compound, symmetry, case, theory, theoretical band gap [eV]
GaAl3PSb3, "Cm, No. 8", -, HSE06@PBE, 1.0
alpha-Ga4GeO8, -, "(010)-plane biaxial strain: +2%, cell clamped out of plane", DFT-PBEsol, 1.9